Q: What does PBEsol (partly with r2SCAN force constants) + T-matrix and Boltzmann transport give for Mo on Hf's site in monoclinic HfO2 (P21/c) (charge +2, no free-carrier scattering, averaged over directions) (remark: the same calculation in r2SCAN missed its lab check on dopants that give free carriers; the defect's scattering is probably a little low; the host's anharmonic force constants fit less well than usual)?
A: The critical defect concentration for a 10% drop in κ_L at 300 K is 9.4e+19 cm⁻³.

Q: What does ωB97M-V//r2SCAN+rVV10 give for HF adsorbate on a clean amorphous Al2O3 substrate (coverage 0.90 per nm², reacted: split into F (on Al) and H (on O), 1 F-H bond opened) (remark: not checked against measurements; one small patch, and a learned potential made the glass; other products may be lower)?
A: The energy of reactive adsorption from the gas phase, negative for exothermic adsorption is -2.55 eV.

Q: What does scalar-relativistic MP2 give for an isolated pair of neutral Ni and Cu atoms (lowest electronic state found, relative to the separate atoms) (remark: not checked against measurements)?
A: The pair potential V(r) at r = 0.8 Å is 230.7 eV, the pair potential V(r) at r = 0.9 Å is 138.8 eV, the pair potential V(r) at r = 1 Å is 83.13 eV, the pair potential V(r) at r = 1.1 Å is 49.88 eV, the pair potential V(r) at r = 1.3 Å is 18.16 eV and the pair potential V(r) at r = 1.4 Å is 10.64 eV.

Task: estimate the ωB97M-V//ωB97X-D3(BJ) result for gaseous Rh(acac)(CO) (name: (acetylacetonato)(carbonyl)rhodium).
Answer: change in cation energy upon geometry optimization from the neutral structure -0.22 eV and ΔE_relax (anion, neutral geometry → anion geometry) -0.47 eV

Q: What does HSE06-D3(BJ)//r2SCAN+rVV10 with a ωB97M-V cluster correction give for the reaction GeH2(g) → GeH2* (addition to dangling bonds; the Ge atom bridges the two sites) at the two atoms of the upper terrace's last dimer (bare Si and bare Si) on otherwise H-covered Si(001)-2×1 with rebonded SB steps (4.73 nm² cell) (remark: not checked against measurements)?
A: The reaction energy relative to the separated reactants is -2.94 eV.

Task: estimate the r²SCAN result for amorphous In-Sn oxide (In:Sn = 9:1) (remark: a learned potential made the glass; not checked against measurements).
Answer: population of 4-fold In sites as a share of all In 3 %, population of 5-fold In sites as a share of all In 31 %, population of 6-fold In sites as a share of all In 64 % and population of 7-fold In sites as a share of all In 3 %

Task: estimate the HSE06 result for In-doped wurtzite AlN with In on 8.33% of cation sites, confined to alternate (0001) planes (no external stress, supercell composition Al44In4N48) (remark: not checked against measurements).
Answer: a 3.139 Å and lattice constant c 5.034 Å

Task: estimate the HSE06 ΔSCF on r2SCAN+rVV10 geometries result for an O atom (in OH; bonded to H, and to Zr of the surface; accepting an H bond from O) of reacted H2O (split into OH (on Zr) and H (on O)) on bare monoclinic ZrO2(-111) (coverage 0.75 per nm²) (remark: its lab check passed, but had no case like this; other products may be lower).
Answer: E_B(O 1s) (adsorbate-free surface E_vac = 0, calibrated to one experimental line) 535.84 eV and ΔE_B(O 1s) relative to the substrate line 0.66 eV

Q: What does r²SCAN give for Ag(Ta) in WC-type tantalum nitride (remark: not checked against measurements)?
A: The relaxation volume ΔV_rel is 2.5 Å3, the dE_f/dε for biaxial strain in the (001) plane, tension positive is -183 meV/% and the dE_f/dε (uniaxial stress ∥ [100], tensile ε > 0) is -65 meV/%.

Q: What does r²SCAN give for an N vacancy near the interface of Si4O5N2 on Si(001) (0.6 Å into the Si from interface 1, at a site bonded to 3 Si) (remark: one site in one model; shallow levels aren't counted; the carrier is trapped on other atoms nearby)?
A: The most stable defect charge state with the Fermi energy at the top of the silicon valence band is 0.00 e and the q(E_F = E_C), Si is -1 e.

Task: estimate the HSE06-D3(BJ)//r2SCAN+rVV10 result for the reaction O-H* + SiMe3Cl + pyridine → O-SiMe3* + pyridine·HCl (first ligand exchange) on α-cristobalite SiO2(101) with 4.9 single silanols per nm² (1.63 nm² cell) (remark: not checked against measurements).
Answer: joint adsorption energy of the two molecules in the pre-reaction state, bound if negative -1.55 eV, overall reaction energy, from separated reactants to separated products -0.79 eV, reaction energy at the most stable site found, from separated reactants to separated products -0.89 eV, E_rxn with the gaseous product still adsorbed, relative to the separated reactants -1.73 eV and energy cost of desorbing the gaseous product from the surface 0.94 eV

Q: What does r2SCAN with HSE06 band edges give for Er(Y) in YAG (YAG) (Ia-3d)?
A: The sole stable charge state is 0.00 e.

Task: estimate the rev-vdW-DF2 result for an adlayer of BH on Mo(111) (1.2 nm² cell) (remark: lies above a mixture of thinner and denser layers in rev-vdW-DF2).
Answer: adsorbate formation energy averaged over the layer, 2.5 nm⁻², with chemical potentials set by BH3(g) and H2(g) -2.15 eV

Q: What does r2SCAN on r2SCAN+rVV10 geometries give for a B atom (bonded to 3 Cl, and to Al of the surface) of intact adsorbed BCl3 on adsorbate-free Al(111) (adsorbed at an areal density of 0.91/nm²)?
A: The ground-state QTAIM charge of B is 0.86 e, the Bader atomic charge q(B) in the core-hole final state, hole charge counted is -0.05 e and the increase in the adsorbate's Bader electron population with the core hole (an overestimate of the charge transfer) is 0.64.

Q: What does HSE06 on r2SCAN geometries give for the 90° Shockley partial dislocation in cubic boron phosphide (BP) (F-43m) (Burgers vector 1/6⟨112⟩, line along ⟨110⟩, glide plane (111), core structure: glide set, with the single-period reconstruction, dipole array with cores 16 Å apart) (remark: not checked against measurements; the cell has little or no gap, so it may not be converged; an electronic state is unsure)?
A: The average line energy of the B- and P-terminated dislocation cores, sum of core, elastic strain and fault terms is 1.208 eV/Å.

Q: What does harmonic transition-state theory on optB88-vdW//rev-vdW-DF2 give for the surface reaction HCOOH(ads) → CHOH(ads) + O(ads) on Ru(0001) precovered with 1.9 ethylcyclopentadienyl groups per nm² (1.59 nm² surface supercell) (remark: the same calculation in rev-vdW-DF2 missed its lab check on clean surfaces' barriers)?
A: The base-10 logarithm of the forward reaction rate constant in s⁻¹ at 200 °C is 4.1, the base-10 logarithm of the forward reaction rate constant in s⁻¹ at 300 °C is 5.6 and the base-10 logarithm of the forward reaction rate constant in s⁻¹ at 400 °C is 6.6.

Task: estimate the r2SCAN+rVV10 result for Ca-substituted polar orthorhombic ZrO2 with Ca on 3.12% of cation sites and 1.56% of the O sites vacant to compensate it ((001) layer under equibiaxial strain of +3%, one Zr31CaO63 special quasi-random cell, domain-wall-free switching through Pbcm with oxygen displaced across the cation layers).
Answer: V‡ per cation site 34.24 Å3 and calculated VBM–CBM gap (at the transition state) 3.20 eV

Task: estimate the binary-encounter-Bethe (BEB) theory on Hartree-Fock orbitals with an ωB97M-V threshold result for gaseous SiH3(NSi2H6) (name: trisilylamine (TSA)) (remark: not checked against measurements).
Answer: total electron-impact ionization cross section Q_ion(70 eV) 13.8 Å², total electron-impact ionization cross section Q_ion(100 eV) 13.1 Å², total electron-impact ionization cross section Q_ion(200 eV) 9.91 Å², total electron-impact ionization cross section Q_ion(500 eV) 5.59 Å² and total electron-impact ionization cross section Q_ion(1000 eV) 3.33 Å²

Task: estimate the ωB97M-V/SMD//B3LYP-D4 with no outer waters result for aqueous [Zn(C4H4NO2)(H2O)5]⁺ (octahedral, singlet, ligand bound by 1 amide N; ligand, in any protonation state: succinimidate).
Answer: highest occupied molecular orbital (HOMO) energy -10.191 eV, lowest unoccupied molecular orbital (LUMO) energy (state may be diffuse) 0.429 eV, solvation energy from a continuum solvent model -320.9 kJ mol⁻¹ and electric dipole moment with respect to the center of mass 10.49 D

Task: estimate the rev-vdW-DF2 result for COOH* dissociation to CO* + OH* on Mo3Si(110)-Si (remark: this method missed its lab check; the saddle is mainly another motion than the bond's breaking).
Answer: forward barrier E_a,fwd, referenced to the adsorbed reactant 0.59 eV

Task: estimate the HSE06 result for near-interfacial V_N (S added) in Si3N4/Si(001) (0.1 Å deep in Si, measured from interface 1) (remark: one site in one model; shallow levels aren't counted).
Answer: stable charge q for E_V ≤ E_F ≤ E_C of Si 1 e

Q: What does PBEsol + defect scattering theory give for C(i) in cubic Al2Ca intermetallic (Fd-3m) (remark: not checked against measurements)?
A: The residual resistivity per atomic percent in the dilute limit is 15.1 μΩ cm per at.%.

Q: What does r²SCAN give for Ti at the Σ5 (210)[001] symmetric tilt grain boundary in fcc Ir (one solute atom per 0.83 nm²) (remark: this method missed its lab check)?
A: The energy change on moving the solute from a substitutional site in bulk Ir to the most stable segregation site is -0.12 eV.

Q: What does r2SCAN-D4//ωB97X-D3(BJ) give for the gas-phase EI fragmentation BrF5 + e⁻ → [BrF4]⁺ + F + 2e⁻ (remark: not checked against measurements)?
A: The thermochemical threshold E_th(0 K) is 13.36 eV.

Task: estimate the PBEsol on rescaled r2SCAN geometries result for a freestanding NW (wire axis ∥ [100], D = 0.46 nm) of tetragonal tungsten disilicide (WSi2) (I4/mmm) (4 atoms/cell, cell formula W2Si2) (remark: the relaxation wasn't fully converged; functionals differ widely on its moments).
Answer: largest local magnetic moment on any atom 0.00 μ_B

Q: What does r²SCAN give for one Cl atom replacing one O atom in amorphous In-Ga-Zn oxide (In:Ga:Zn atomic ratio 5:1:3) (charge +1, as a chloride ion, with Cl bonded to Zn at 2.55 Å, In at 2.61 Å, In at 2.69 Å, In at 2.73 Å) (remark: a learned potential made the glass)?
A: The largest harmonic vibrational wavenumber with only the defect atoms free to move is 259 cm^-1 and the net Bader charge of that chlorine atom is -0.68 e.

Task: estimate the DD-RSH-CAM result for Sb(As) in monoclinic arsenic selenide (4e site, 3-fold Se coordination, ⟨d⟩ = 2.43 Å) (remark: this charge state isn't settled).
Answer: minimum Sb–Se interatomic distance in charge state -2 2.61 Å and Δr(Sb) from the lattice site, q = -2 0.40 Å

Task: estimate the r2SCAN+rVV10 result for the reaction SiH3* + H* → SiH2* + H2(g) (elimination from an adsorbed fragment; the group's H leaves with the other site's H) at neighbouring atoms of two dimers in one row (Ge-SiH3 and Ge-H) on otherwise H-covered Ge(001)-2×1 (2.56 nm² cell) (remark: not checked against measurements; may be too high, as the path was followed without spin).
Answer: E_act 2.51 eV

Task: estimate the DD-PBE0 on r2SCAN geometries result for an excess Tl atom in non-crystalline SiO2 (charge state 0, averaged over the lowest-energy site in each cell) (remark: not checked against measurements; a learned potential made the glass).
Answer: E_sol (ref. free Tl atom) 0.02 eV

Task: estimate the ωB97M-V//ωB97X-D3(BJ) result for HfF4 + SiH2Cl2 → HfClF3 + SiH2ClF (gas-phase ligand exchange) (remark: not checked against measurements).
Answer: enthalpy of reaction at 298 K -22.5 kJ mol⁻¹, reaction Gibbs energy Δ_rG at 100 °C and 1 bar -28.5 kJ mol⁻¹, reaction Gibbs energy Δ_rG at 200 °C and 1 bar -29.9 kJ mol⁻¹, reaction Gibbs energy Δ_rG at 300 °C and 1 bar -31.3 kJ mol⁻¹ and reaction Gibbs energy Δ_rG at 400 °C and 1 bar -32.6 kJ mol⁻¹

Task: estimate the transition-state theory on r2SCAN+rVV10 result for one NO molecule in Si30C10O55H30 supercell representing OSG (SiCOH) with 1 terminal methyl per 3 Si (single-cell bottleneck, ring: 12 Si + 12 O, centre to nearest atom of unperturbed glass: 1.24 Å, shortest contact: O–H 2.21 Å) (remark: not checked against measurements; the glass is a bond-switching model; the search can miss sites where the gas takes an electron or reacts; the top is approximate, as no saddle converged; uncertain by an order of magnitude or more; a real film may be far more permeable).
Answer: log10 of that cell's dilute-gas permeability in mol/(m s Pa) at 25 °C -22.3, log10 of that cell's dilute-gas permeability in mol/(m s Pa) at 200 °C -19.6 and log10 of that cell's dilute-gas permeability in mol/(m s Pa) at 400 °C -18.2

Q: What does PBEsol on HSE06 geometries give for Zn(Ga) in monoclinic IGZO (InGaZnO4) (P2/m) (Ga and Zn ordered in rows, charge +1, spin 1, about Cs symmetry, nucleus: Ga with 5 O at 1.85 to 2.15 Å, 1.93 Å from the atom with the most spin, mean of 2 alike)?
A: The net unpaired spin inside the atomic Voronoi polyhedron is -0.004 electrons.